Crystal  Symmetry  Theory  Remark  ΔEf [eV atom⁻¹]
niobium selenide (Nb3Se4)  P63/m, hexagonal  MS0  doubtful: it includes the strain energy of another functional's geometry  -0.9
cesium rubidium indium bromide (CsRbIn2Br4)  C2, monoclinic  optPBE-vdW  -  -1.5
intermetallic Ca2Mg10Al3Ga  C2, monoclinic  DFT (r2SCAN)  doubtful: it relaxed to a cell whose proportions differ from the given one's by over 8%  -0.1
lutetium aluminum tantalum oxide (LuAlTa2O8)  P2, monoclinic  MACE-MPA-0 (machine-learned potential)  -  -3.2
Pd5NiGeSi2  Amm2, orthorhombic  DFT-PBEsol  -  -0.7
intermetallic Ta2PtPd4  C2/m, monoclinic  PBEsol+SOC  -  -0.5
Cs2AgBiI4Br2  I4/mmm, tetragonal  DFT (r2SCAN)  -  -1.2
intermetallic LuPtSn  P-62m, hexagonal  PET-OMat-S (machine-learned potential)  -  -1.1
intermetallic Rh3CoRu4  P2/m, monoclinic  DFT-PBEsol  -  0.1
Sr2SiGeS6  Fm-3m  MS2  -  -0.9
barium nickel germanide (BaNiGe)  Pnma, orthorhombic  vdW-DF2  -  -0.6
yttrium hafnium antimonide (YHfSb)  P4/nmm, tetragonal  PET-OMat-S (machine-learned potential)  -  -0.7